Computed values

## a regular Si-O bond near the interface of amorphous Y2O3 on amorphous SiO2, 0.7 Å into the amorphous SiO2 from interface 1, total charge 0, reaction: among the atoms of Si-O + a free H atom, a step that breaks Y-O, Y-O and Si-O and forms Y-O, Y-O, Y-O and O-H
r2SCAN + harmonic transition-state theory results
remark: one path at one site in one model; a more direct path may be much lower; an end point may not be fully relaxed; may include a change elsewhere in the stack; only H's modes are counted; no tunnelling; not checked against measurements
hydrogen-to-deuterium isotope effect on the forward reaction rate at 125 °C: 1.3
hydrogen-to-deuterium isotope effect on the forward reaction rate at 400 °C: 1.4
H/D KIE for the reverse step at 125 °C: 7.3
H/D KIE for the reverse step at 400 °C: 3.2